First-principles data

LDA (VWN) gives Cu4PtPdCo2 (P4mm) a density of states within about 0.2 eV of the Fermi level of 0.777 states/eV per atom, a spin polarisation near the Fermi level of -52.34 % and a largest spin moment on one atom of 1.774 μB. DFT-PBE gives ReNbS4 (P-6m2) a density of states within about 0.2 eV of the Fermi level of 0.753 states/eV per atom. AM05 predicts that a two-dimensional structure of niobium ditelluride has a density of states within about 0.2 eV of the Fermi level of 1.074 states/eV per atom. RPBE gives CoMoTi (Ima2) (+1.2% biaxial strain in the (100) plane) a density of states within about 0.2 eV of the Fermi level of 1.061 states/eV per atom. SCAN predicts that Sn3In2Ag2Au3 (Pm) has a density of states within about 0.2 eV of the Fermi level of 0.382 states/eV per atom. WC predicts that PdNi (R-3m) (-0.5% uniaxial strain along [11-20]) has a density of states within about 0.2 eV of the Fermi level of 1.672 states/eV per atom, a mean Fermi velocity of 2.760 10⁵ m/s, a spin polarisation near the Fermi level of -79.41 % and a largest spin moment on one atom of 0.811 μB. r2SCAN+rVV10 gives TiNb2C (P6_3/mmc) a density of states within about 0.2 eV of the Fermi level of 1.099 states/eV per atom. DFT-PBE gives Zr (Fm-3m) a density of states within about 0.2 eV of the Fermi level of 1.520 states/eV per atom, a mean Fermi velocity of 4.773 10⁵ m/s, a Drude plasma energy (mean over directions) of 6.556 eV and a resistivity times mean free path, ρλ (mean over directions) of 5.909 10⁻¹⁶ Ω m². optB88-vdW gives ZrGa2-type Al2Ti a density of states within about 0.2 eV of the Fermi level of 0.439 states/eV per atom. DFT (LDA) gives PdRuMn6 (P-6m2) (+0.75% biaxial strain in the (0001) plane) a density of states within about 0.2 eV of the Fermi level of 1.096 states/eV per atom. GFN1-xTB (tight binding) gives a two-dimensional structure of MoNbSe4 a density of states within about 0.2 eV of the Fermi level of 0.720 states/eV per atom. DFT-PBEsol predicts that B2 FeCo has a density of states within about 0.2 eV of the Fermi level of 0.759 states/eV per atom, a mean Fermi velocity of 3.705 10⁵ m/s, a spin polarisation near the Fermi level of -59.28 %, a shear modulus (Hill average) of 98.51 GPa, a Young's modulus (Hill average) of 256.3 GPa and an elastic constant C11 of 289.6 GPa. rev-vdW-DF2 predicts that WC (P63mc) has a density of states within about 0.2 eV of the Fermi level of 0.236 states/eV per atom, a mean Fermi velocity of 3.422 10⁵ m/s, a shear modulus (Hill average) of 64.89 GPa, a Young's modulus (Hill average) of 180.4 GPa, an elastic constant C11 of 345.8 GPa and an elastic constant C12 of 188.4 GPa. Experiment gives WC (hexagonal, P-6m2) a shear modulus of 282 GPa and a Young's modulus of 706 GPa. DFT-PBEsol predicts that NiMn (R-3m) (on the lattice of RuNi) (remark: doubtful) has a density of states within about 0.2 eV of the Fermi level of 1.937 states/eV per atom, a spin polarisation near the Fermi level of 4.52 % and a largest spin moment on one atom of 1.948 μB. PBE+D3(BJ) gives HfSnP2I2 (Pm) (-3% biaxial strain in the (100) plane, other dimensions held) a density of states within about 0.2 eV of the Fermi level of 0.308 states/eV per atom, an energy relative to the unstrained cell of 14.36 meV/atom and a mean in-plane stress, positive in tension of -3.001 GPa. DFT-PBEsol predicts that LuLaMgGe2 (Cmmm) has a density of states within about 0.2 eV of the Fermi level of 0.306 states/eV per atom.